r²SCAN run on an As dangling bond (backed by one Al, one Ga and one In) with added OH near the interface of Al2O3 on As-terminated In0.5Ga0.5As(001), 0.8 Å into the In0.5Ga0.5As from interface 2, the lower As-terminated (001) face of In0.5Ga0.5As against Al2O3 (remark: one site in one model; the carrier is trapped on other atoms nearby; the site was built around H, so may be tight; a lower structure may be missing; the passivant also bonds to other atoms; a nearby site is lower; a lower state of another sort isn't counted; not checked against measurements) finished: binding energy with respect to a gas-phase OH radical, positive when bound, with charge q = 0 before and after = 3.47 eV
PBE0-D3(BJ)//ωB97X-D3(BJ) run on the product complex of the gas-phase ligand exchange HfCl4 + Al(CH3)3 → Hf(CH3)Cl3 + Al(CH3)2Cl, singlet (remark: not checked against measurements) finished: ΔH_298 with respect to the isolated reactants = -78.6 kJ/mol
r²SCAN run on In-Zn-O in the amorphous phase (In:Zn at. ratio 5:1), O atom (neighbours Zn at 2.03 Å (which has 4 O), In at 2.10 Å (5 O), In at 2.13 Å (6 O), Zn at 2.19 Å (5 O); H at 2.18 Å; 2.18 Å from the defect) at interstitial H (charge 0; as H on metal; nearest metals Zn at 1.9 Å, Zn at 2.8 Å, Zn at 3.0 Å, In at 3.0 Å and In at 3.1 Å) (remark: a learned potential made the glass; this form is never the stable one in HSE06) finished: A_iso(¹⁷O) = -80.0 MHz, smallest-magnitude principal value of the ¹⁷O hyperfine tensor = -58.0 MHz, oxygen-17 principal hyperfine parameter A of intermediate magnitude = -58.0 MHz, largest-magnitude principal value of the ¹⁷O hyperfine tensor = -124 MHz
r2SCAN-D4//ωB97X-D3(BJ) run on gas-phase reaction e + (InH₃)2 → InH₃ + InH₃⁻ (dissociative attachment) (remark: not checked against measurements) finished: 0 K thermochemical threshold energy = 0.36 eV
optB88-vdW//rev-vdW-DF2 run on reaction Ni(iPr-amd)2* → Ni(iPr-amd)* + iPr-amd* on Ni-terminated δ-Ni2Si(100) (axes b < a < c), iPr-amd: N,N'-diisopropylacetamidinate (remark: this method puts whole depositions too far uphill) finished: energy of reaction with all species adsorbed separately = -1.70 eV
LAK on r2SCAN geometries run on amorphous 2:1:2 indium-gallium-zinc oxide, Zn atom (bonded to 4 O; 3.68 Å from the defect) at an O vacancy (charge 0; the missing O was bonded to 1 In, 1 Ga and 1 Zn; nearest metals Ga at 1.5 Å, Zn at 1.6 Å, In at 2.2 Å, Zn at 3.3 Å and Zn at 3.4 Å) (remark: such values missed their lab check; a learned potential made the glass) finished: C_Q (e²qQ/h) of ⁶⁷Zn = -21.0 MHz
HSE06-D3//r2SCAN+rVV10 run on SiH4 adsorbed on hydroxylated monoclinic ZrO2(001), with 7.5 bridging OH per nm², coverage 0.93 per nm², intact (remark: not checked against measurements) finished: E_slab+ads − E_slab − E_ads,free = -0.40 eV
r²SCAN run on tantalum nitride (P-62m), bound Cl–vacancy pair, with the vacancy on the Ta site,, lowest in energy of the symmetry-distinct Ta sites, Cl coordination: 1 Ta + 6 N finished: Cl vibrational energy ħω (lowest of three modes, frozen host lattice) = 31 meV, Cl LVM energy (middle of 3 modes, fixed host) = 31 meV, energy of the highest of the three local vibrational modes of Cl in a frozen host lattice = 47 meV
LDA run on Be-doped rock-salt MgO (1 Be replacing Mg in 16 formula units), at zero stress (remark: not checked against measurements) finished: energy ΔE relative to a phase-separated mixture of 0.937 MgO (B1) and 0.063 BeO (B4) = 104.1 meV per formula unit
PBE0-D3(BJ)//ωB97X-D3(BJ) run on the gas-phase dissociative electron attachment e⁻ + Ir(acac)(chd) → Ir(chd) + acac⁻, acac: acetylacetonato, chd: 1,3-cyclohexadiene (remark: not checked against measurements) finished: 0 K thermochemical threshold energy = 2.46 eV
ωB97X-D3(BJ) run on ligand-exchange pathway from HfF₄ + AlI₃ to HfF₃I + AlFI₂ in the gas phase finished: length of the reacting Hf–F bond in the first reactant = 1.90 Å, Hf–F Mayer bond order in the first reactant (reacting bond) = 0.98, Hf partial charge in the first reactant (Hirshfeld scheme) = 1.07 e, length of the reacting Al–I bond in the second reactant = 2.43 Å, Mayer bond order (MBO) of the reactive Al–I bond in the second reactant = 1.29, Hirshfeld charge on Al in the second reactant = 0.35 e
ωB97M-V//ωB97X-D3(BJ) run on splitting of ZrCl₄(OH₂)⁺ in vacuum into neutral ZrCl₄ and the H₂O cation (remark: not checked against measurements) finished: energy of dissociation at 0 K = 2.95 eV
r²SCAN run on substitutional Mo on the Al site at the Σ5 (210)[001] symmetric tilt grain boundary in L1₂-ordered Al₃Sc, solute replacing Al at 1.3 Å from the GB plane, coverage of 1 atom per 1.12 nm² (remark: not checked against measurements) finished: segregation energy relative to a substitutional site in bulk Al₃Sc (negative = favorable segregation) = 0.20 eV
scalar-relativistic MP2 run on an isolated pair of neutral Zn and W atoms, lowest electronic state found, spin-unrestricted (remark: less sure, as one determinant describes the pair poorly; unlike r2SCAN's) finished: Nα − Nβ at R = 1.6 Å = 6
r2SCAN-D4//ωB97X-D3(BJ) run on ionizing collision of an electron with a free Ni(O)H molecule producing NiH + O⁺ + 2e (remark: not checked against measurements; a ground state's spin is unsure) finished: 0 K thermochemical threshold energy = 17.22 eV
ωB97M-V/SMD//B3LYP-D4 run on aqueous cleavage of the Si-H bond of Si-H on the dimer of a nine-atom cage cut from Si(100) and capped with H (a cluster model of silicon) by OH⁻, explicit solvation by 3 further H2O, 1 mol dm⁻³ etchant, by an associative mechanism (remark: this method missed its lab check) finished: Gibbs free energy barrier at 25 °C (largest rise from the reactants or any preceding minimum) = 72.0 kJ/mol, log10 of the per-bond transition state theory rate in s⁻¹ at 25 °C in 1 M etchant = 0.2, log10 of the dilute-limit bimolecular TST rate constant per bond in M⁻¹ s⁻¹ at 25 °C = 0.2
DD-RSH-CAM run on AlSb (F-43m), P on Al's site finished: emission linewidth at 300 K for electron capture by the +1 charge state = 0.20 eV
transition-state theory with Eckart tunneling on ωB97M-V//ωB97X-D3(BJ) run on gas-phase abstraction Rh(acac)(cod) + OH → Rh(cyclo[CH2CH2CHCHCH2CHCHCH])(acac) + H2O, acac: acetylacetonate, cod: 1,5-cyclooctadiene (remark: not checked against measurements; overstated, as the saddle lies below the reactants) finished: high-pressure-limit log₁₀(reaction efficiency per collision) at 100 °C = -0.6, high-pressure-limit log₁₀(reaction efficiency per collision) at 200 °C = -1.3, high-pressure-limit log₁₀(reaction efficiency per collision) at 300 °C = -1.7, high-pressure-limit log₁₀(reaction efficiency per collision) at 400 °C = -2.1
rev-vdW-DF2 run on reaction Mo(C6H6)2* → Mo(cyclo[CCHCHCHCHCH])(C6H6)* + H* on Si-terminated Mo3Si(110) (remark: the barrier may be too low, as DFT didn't follow the whole path) finished: dTS(C-H), breaking bond = 1.49 Å, ν_imag of the transition state (magnitude, slab frozen) = 559 1/cm, net Bader charge on the adsorbate in the activated complex = 0.14 e, zero-point vibrational energy correction to the forward reaction barrier = -0.13 eV
r2SCAN+rVV10 run on Hf₀.₅Zr₀.₅O₂ (T phase, P42/nmc symmetry), lattice-matched to the polar phase's (101) plane under 0% biaxial strain, own minimum-energy orientation, cation disorder from a single Hf₁₆Zr₁₆O₆₄ SQS (remark: this method missed its lab check) finished: average clamped static dielectric constant = 57.6, static κ normal to the film at fixed strain, fourfold axis about 45° off the film normal = 48.4, smallest principal static relative permittivity, strain-clamped = 17.5, middle principal static relative permittivity at fixed strain = 75.2, highest principal component of the static clamped-strain permittivity = 80.1
r²SCAN run on single-layer SnS sheet with the SnS-type lattice, under -2% uniaxial strain along the zigzag direction, armchair lattice constant fixed, relaxed from a polar initial structure (remark: not checked against measurements) finished: VBM energy with the top-side vacuum level set to zero = -4.977 eV, CB edge position vs. top vacuum level = -3.172 eV
PBEsol run on face-centered cubic platinum, nitrogen interstitial (Nᵢ), in the lowest-energy configuration along its migration path (remark: this method missed its lab check) finished: triply degenerate eigenvalue of the elastic dipole tensor (> 0 for dilatation of the crystal) = 19.4 eV
transition-state theory on ωB97M-V//PBE0-D3(BJ) run on gas-phase reaction Zr(OtBu)4 + NH3 → Zr(NH2)(OtBu)3 + tBuOH (remark: not checked against measurements; the saddle lies below the separated products; the barrier from the reactants' complex may be much higher) finished: decadic logarithm of the rate per molecule (s⁻¹) at T = 200 °C with 100 Pa of the co-reactant = -4.4, decadic logarithm of the rate per molecule (s⁻¹) at T = 300 °C with 100 Pa of the co-reactant = -3.6, decadic logarithm of the rate per molecule (s⁻¹) at T = 400 °C with 100 Pa of the co-reactant = -3.1
r2SCAN ΔSCF on r2SCAN+rVV10 geometries run on pristine RuAl (110) facet, surface Ru atom (bonded to 6 Al and 4 Ru, and to Cl of the adsorbate; 0.2 Å above the adsorbate-free surface's top heavy atom; one of 4 alike) beside intact adsorbed MoCl5, areal coverage of 1.00 per square nanometer (remark: its lab check passed, but had no case like this; its calibration, in a metal, may not carry over; at best metastable, as a reacted form is lower) finished: Ru 3d5/2 binding energy (referenced to the Fermi level, calibrated to one measured line) = 278.97 eV